DFT-HSE06 gives Ba₂TlVO₆ in R3̄ (remark: doubtful: the cell is unstable against strain in DFT) a bulk modulus of 149 GPa. EAM (force field) predicts that Pt12CuNi2 in I4/m has a bulk modulus of 274 GPa. PET-OMat-S (machine-learned potential) gives Ru4Co2PdNi in Amm2 a bulk modulus of 228 GPa. SevenNet-l3i5 (machine-learned potential) gives Mn₃FePb₂F₁₂ in C2 a bulk modulus of 63 GPa. r2SCAN+D3(BJ) predicts that tetradymite-type Bi₂Se₂Te has a bulk modulus of 33 GPa. DFT-r2SCAN predicts that Li₃SbSSe₃ in R3m has a bulk modulus of 9 GPa. rigid-ion Morse (force field) gives BaAl₂TiO₆ in R3 (R3 ordering, 67% unlike pairs) a bulk modulus of 96 GPa. PET-OMAD-S (machine-learned potential) gives InGaAl5As7 in R3m a bulk modulus of 64 GPa. PET-OMAD-S (machine-learned potential) gives Ga₅AlN₂As₄ in Cm a bulk modulus of 83 GPa. PET-MAD-S 1.6 (machine-learned potential) predicts that La₃RhCd₃Sn₂ in P6̄2m has a bulk modulus of 57 GPa. DFT-PBEsol gives Hg₃ZnSTe₃ in R3m a bulk modulus of 46 GPa. PET-MAD-S 1.6 (machine-learned potential) gives Sr₅PbS₆ in P3̄1m a bulk modulus of 51 GPa. DFT-r2SCAN gives SnSiGe₂ in Pmm2 a bulk modulus of 66 GPa. SevenNet-0+D3(BJ) (machine-learned potential) predicts that Ba₂Ag₂ZnO₂Te₂ in I4/mmm has a bulk modulus of 57 GPa. DFT-r2SCAN gives Mo₂CrMn in Fm3̄m a bulk modulus of 276 GPa. MACE-MPA-0+D3(BJ) (machine-learned potential) predicts that RbIrS₂ in P3̄m1 has a bulk modulus of 79 GPa. PET-MAD-S 1.6 (machine-learned potential) predicts that NbRuSi in P6̄2m has a bulk modulus of 212 GPa. DFT-r2SCAN predicts that K2BrI in P4/mmm has a bulk modulus of 14 GPa. PET-OMat-S (machine-learned potential) gives TiNi2Si3 in I4/mmm a bulk modulus of 152 GPa. DFT-PBEsol gives C15 LaAl₂ a bulk modulus of 72 GPa. As measured, it has a bulk modulus of 69 GPa. PET-OMAD-S (machine-learned potential) predicts that InAlAsSb in Pmc2₁ (lattice parameters set to InAlPSb values) has a bulk modulus of 67 GPa. PET-OMat-S (machine-learned potential) predicts that La₆YSe₈ in Fm3̄m has a bulk modulus of 58 GPa. CHGNet 0.3.0+D3(BJ) (machine-learned potential) gives Sr3Al3Si2NbO14 in P321 a bulk modulus of 95 GPa. DFT-PBEsol gives Mg₃Hg₂Te₅ in I4̄m2 a bulk modulus of 38 GPa.